Calculated properties

wurtzite aluminum nitride (#186), Zr$_{\mathrm{Al}}$-O$_{\mathrm{N}}$, charge -1, spin 1/2, about Cs symmetry, nucleus: O with 3 Al at 1.78 to 1.96 Å and 1 Zr at 2.11 Å, part of the defect, 2.11 Å from the atom with the most spin / r2SCAN on HSE06 geometries (remark: the sign means little, as η is near 1) / C$_{Q}$(¹⁷O): -2.46 MHz
diffusion of the pair of substitutional Sb and a vacancy on Si sites along the (211) twin boundary in C11b MoSi2 / RPBE (remark: not checked against measurements) / energy of the defect at the boundary minus that of the same defect in bulk MoSi$_{2}$: -1.46 eV